RPBE//rev-vdW-DF2 gives the reaction CH2C* → CH2* + C* on Al-terminated θ-CuAl2(001) an activation energy (Ea) relative to the adsorbed reactant state of 1.76 eV. r²SCAN+rVV10 predicts that the reaction Mo(C6H6)2 → C12H11Mo* + H* (by C-H scission) at a full inhibitor layer of aniline (bound by aniline → C6H6N* + ½ H2; 2.0 per nm²), less one molecule per cell, on bare W(110) surface (1.48 nm² cell) (remark: an unconfirmed saddle) has a Bader atomic charge of the W atom taking part in the reaction, at the transition state of 0.30 e, a Bader atomic charge of the C atom taking part in the reaction, at the transition state of -0.43 e and a Bader atomic charge of the H atom taking part in the reaction, at the transition state of -0.15 e. r²SCAN+rVV10 predicts that the band of the bend of OH bonded to two Al (mixed with the bend of OH bonded to two Al and Hf; the lower in wavenumber of 2 such; one mode per cell) at the reacting site after the step O-H* + HfCl4 → O-HfCl3* + HCl on hydroxylated α-Al2O3(0001), with 15.3 bridging OH per nm² (1.4 nm² cell) (remark: such values missed their lab check in r2SCAN+rVV10; the product may have lower forms) has a harmonic frequency of 852 cm^-1. rev-vdW-DF2 gives the reaction Ta(N(CH3)2)5* + H* → Ta(N(CH3)2)4* + HN(CH3)2* on Al-terminated Al3Ta(110) (remark: this method puts whole depositions too far uphill) a ΔEr (each adsorbed species calculated separately) of -1.88 eV. HSE06 on r²SCAN geometries predicts that an O atom (bonded to 4 Zn; 2.61 Å from the defect) at an O vacancy (charge 0; the missing O was bonded to 4 Zn; nearest metals Zn at 1.5 Å, Zn at 1.6 Å, Zn at 2.3 Å, Zn at 2.4 Å and Zn at 3.6 Å) in amorphous oxide of Ga and Zn in the atomic ratio 1:5 (remark: such values missed their lab check; a learned potential made the glass) has an oxygen-17 quadrupolar coupling C_Q of 2.06 MHz. rev-vdW-DF2 predicts that the Ga_Nb defect 2.2 Å below the Nb(110) surface (remark: this method missed its lab check on pure metals) has a substitution energy of Ga for Nb (Ga referenced to gas-phase GaH3 minus 3/2 H2, Nb to solid Nb) of -1.84 eV and a solute segregation energy (zero at the corresponding site 4.6 Å deep, negative where this site is more stable) of 0.37 eV. DFT-LDA predicts that polar orthorhombic (Pca21) HfO2 with Pr on 12.5% of the cation sites and compensating vacancies on 3.12% of the O sites (stress-free, one quasi-random Hf28Pr4O62 cell) (remark: not checked against measurements; the polar phase is strongly distorted) has a lattice parameter a of 5.174 Å, a lattice parameter b of 5.052 Å and a unit-cell dimension along the c axis of 5.099 Å. RPBE//r²SCAN+rVV10 gives the etch step (*Si)GeH2F → *SiF + GeH2(g) (GeH2 leaving) on H-terminated Si(111) (one H per surface Si atom) (1.15 nm² cell) (remark: r2SCAN+rVV10 missed its lab check on barriers; the products lie above the transition state; the saddle covers only part of the step) a forward barrier height ΔE‡ of 1.41 eV and an effective barrier (largest energy rise from an earlier to a later state along the pathway, including desorption) of 1.41 eV. rev-vdW-DF2 predicts that Ti(OEt)4 adsorbed on bare C54-TiSi2(001) (coverage 0.64 per nm², intact) (remark: the thin slab distorts; the surface is metastable, as it has a lower form) has a shortest bond length between an O atom of the adsorbate and an Ti atom of the surface of 1.95 Å. PBE0-D3(BJ) gives gaseous Mo(NtBu)2H(NMe2) a r_min(Mo–N), centre to ligand of 1.734 Å, a d_max(Mo-N), center to ligand of 1.945 Å, a distance from the central Mo to the ligand H atom of 1.716 Å, an IAO atomic charge at the Mo center of 1.23 e and a q(Mo) of the central atom from Bader analysis of 2.12 e. LAK + Landauer transport predicts that fcc Rh Σ27 (1 -4 1)/(-11 -4 5) asymmetric grain boundary (θ = 35.4°) with interstitial C (site ranked 67 of 129 from the most stable by a learned potential, 1.09 solute atoms per nm²) (remark: the same calculation in r2SCAN missed its lab check on pure metals' clean boundaries) has a solute contribution to the specific grain boundary resistance of 0.013 fΩ m², an ASR (area-specific resistance) of 0.446 fΩ m², an average probability that an electron coming from the (1 -4 1) grain is reflected of 51.7 %, an average probability that an electron coming from the (-11 -4 5) grain is reflected of 51.2 % and a Landauer G/A of 1.155 ×10¹⁵ S/m². r²SCAN+rVV10 predicts that the etch step (*O)Si(OH)3 + H2O(g) + H2O(g) → *OH + H2O(g) + Si(OH)4(g) (H2O breaking the last Si-O back bond, with a second H2O as the proton's relay; once the site has reacted with 1 H2O) on hydroxylated α-quartz SiO2(0001) (9.7 geminal silanols/nm²) (1.44 nm² cell) has a final-state length of the newly formed O–H bond of 0.97 Å. PW6B95-D3(BJ)//ωB97X-D3(BJ) gives the vapor-phase abstraction reaction of WF6 with hydrogen atoms producing WF5 and HF (remark: the same calculation in ωB97M-V missed its lab check on activation energies; strong spin-orbit coupling is left out) a 298 K activation enthalpy for the doublet channel measured from the separated-reactant asymptote of 53.0 kJ mol⁻¹. DD-RSH-CAM gives substitutional Mg on the Ga site in monoclinic Ga2O3 (on the 4i site with 6 O neighbours at a mean 2.00 Å) (remark: a lower state may be missing; the carriers may be the host's own; a charge may not be stable; the host's gap may be too wide; this method missed its lab check) an E(+/0) - E_VBM of 1.40 eV and an E_CBM - E(+/0) of 4.35 eV. PBE0-D3(BJ)//ωB97X-D3(BJ) gives the gas-phase dissociative ionization e⁻ + Hf(NMe2)2(NEtMe) → Hf(NMe2)2 + NEtMe⁺ (rearranged) + 2 e⁻ (remark: not checked against measurements) a thermodynamic threshold (T = 0 K) of 9.01 eV. ωB97X-D3(BJ) gives gaseous VCp⁺ (quartet, cation of: (cyclopentadienyl)vanadium) a q_Hirshfeld(V) of 0.77 e, a q_Hirshfeld(Cp) of 0.23 e, a V Hirshfeld spin population of 2.87 and a total Hirshfeld spin population of the C5H5 fragment of 0.14. r²SCAN + a Boltzmann size-effect model predicts that CrB-type BNb in Cmcm, no. 63 ((110) top surface, current along [001], single crystal with fully diffuse surfaces) (remark: not checked against measurements; its bulk resistivity comes from a calculation that missed its lab check) has a 295 K resistivity of a square nanowire, 5 nm × 5 nm cross-section of 33.6 micro-ohm cm, a 295 K resistivity of a square nanowire, 10 nm × 10 nm cross-section of 20.9 micro-ohm cm and a 295 K resistivity of a square nanowire, 20 nm × 20 nm cross-section of 14.4 micro-ohm cm. r²SCAN-D4//PBE0-D3(BJ) predicts that the gas-phase reaction Si(NMe2)3(dmae) → Si(NMe2)3 + dmae (dmae: 2-dimethylaminoethoxo) (remark: not checked against measurements) has a BDE_298 of 442.8 kJ mol⁻¹. scalar-relativistic PBE0 predicts that a free pair of neutral indium and iridium atoms (lowest electronic state found, head-on collision, by centre-of-mass energy) (remark: not checked against measurements; lacks spin-orbit coupling, which matters here) has a minimum approach distance at an energy of 1 eV of 1.975 Å, a minimum approach distance at an energy of 3 eV of 1.895 Å, a minimum approach distance at an energy of 10 eV of 1.732 Å, a minimum approach distance at an energy of 30 eV of 1.514 Å and a minimum approach distance at an energy of 100 eV of 1.243 Å. B2GP-PLYP-D3(BJ)//ωB97X-D3(BJ) gives gaseous InH2(OSiMe3) (name: dihydrido(trimethylsiloxo)indium) (remark: not checked against measurements) a first vertical ionization energy of 9.80 eV, an adiabatic ionisation potential (AIP) of 8.61 eV, a vertical electron affinity EA_v of 0.19 eV, an adiabatic electron affinity (EA_a) of 0.83 eV and a VDE of the anion of 1.82 eV. r²SCAN-D4//PBE0-D3(BJ) gives the gas-phase reaction Sn(NMe2)4 + H2S → Sn(NMe2)3(SH) + HNMe2 (remark: not checked against measurements; the reactants first form a complex; the barrier from the reactants' complex may be much higher) an enthalpy of activation, ΔH‡, at T = 298 K for a single step, with separated reactants as the zero of enthalpy of -20.6 kJ mol⁻¹. r²SCAN+rVV10 with PBEsol's Born charges and ε∞ gives rutile TiO2 with 2 Ti replaced by Dy and 1 oxygen vacancy in a supercell of 8 formula units (lowest arrangement found, stress-free, space group Imm2, the ideal rutile cell's axes a ≤ b, single domain at 0 K and fixed strain) (remark: this method missed its lab check; undoped rutile TiO2 comes out much too soft) a large-signal permittivity along c over ±1 MV/cm of 45.2, a c-axis induced polarization at E = 1 MV/cm of 3.91 μC/cm2 and a charged energy density for a c-axis field of 1 MV/cm of 1.95 J/cm³. HSE06 hybrid DFT gives monoclinic B4La2Ni5 in C2/m, no. 12 (r2SCAN structure, axes b < c < a) an average Fermi velocity of 3.84 ×10⁵ m/s. HSE06 on r²SCAN+rVV10 geometries gives the 180° domain wall on the (100) plane in tetragonal BaTiO3 (at -1% biaxial strain across the polar axis) (remark: not checked against measurements; may not be converged with the cell's length) a domain-wall migration barrier per unit area of 82.2 mJ/m². DFT-LDA predicts that Sr-doped rocksalt ZnO with 25% of the cation sites substituted (stress-free, one quasi-random Zn36Sr12O48 cell) (remark: not checked against measurements) has a lattice parameter a of 4.489 Å. B2GP-PLYP-D3(BJ)//ωB97X-D3(BJ) gives e + IrCl2Br → Br + IrCl2+ + 2e (dissociative ionization, gas phase) (remark: not checked against measurements) a thermodynamic threshold (T = 0 K) of 11.99 eV. r²SCAN+rVV10 predicts that a surface Ru atom (bonded to H, O and 9 Ru; 1.1 Å below the adsorbate-free surface's top heavy atom; one of 2 alike) beside adsorbed atomic H on (2×2)-O/Ru(0001) (0.25 ML, hcp hollow) (coverage 0.99 per nm²) has a Ru–H bond length of 1.87 Å, a Ru–O bond length of 2.01 Å, a shortest Ru–Ru bond of 2.56 Å and a largest bonded Ru–Ru distance of 2.85 Å. r²SCAN with HSE06 band edges gives interstitial Ta in OZn (with the pure elements as reservoirs) (remark: a lower state may be missing; an unsure finite-size correction; not checked against measurements) an energy of defect formation with the Fermi level at the gap centre of -1.39 eV and a favoured charge state with the Fermi energy at the middle of the band gap of 5 e. rev-vdW-DF2 predicts that gaseous ZrC14H33NO4, the monomer of Zr2(dmap)2(OiPr)6 (from the crystal with space group P-1, 2 formula units per primitive cell, an ordered model of a disordered crystal) has a total dipole moment of 1.99 D. r2SCAN meta-GGA gives a vacancy–H defect pair (v_O–H_i) in monoclinic GaInO4Zn in P2/m, no. 10 (Ga and Zn ordered in rows, charge +1, Cs symmetry, local vibrational mode: the 3rd highest of 3) a kinetic energy distribution (KED) fraction for the H atom in the defect of 0.92. DLPNO-CCSD(T)/CBS//B3LYP-D4 plus ωB97M-V/SMD solvation with no outer waters predicts that [TiO(OH)4]²⁻(aq) + C4H6O6(aq) ⇌ [Ti(C4H3O6)(OH)3(H2O)]²⁻(aq) + H2O (ligand, in any protonation state: L-tartrate) (remark: not checked against measurements, and ωB97M-V/SMD's mean absolute error on binding constants is 8.1 log units) has a log10(Keq) at T = 25 °C of 20.2. r²SCAN+rVV10 gives Ti(NMe2)4 adsorbed on bare CoSi2(111), ending in a Si-Co-Si trilayer (coverage 0.91 per nm², intact) an adsorption-induced deformation energy of the surface of 0.22 eV, an adsorbate deformation energy of 3.56 eV, an interaction energy between the distorted adsorbate and distorted surface of -6.85 eV and a nonlocal correlation contribution to the adsorption energy (dispersion) of -1.20 eV.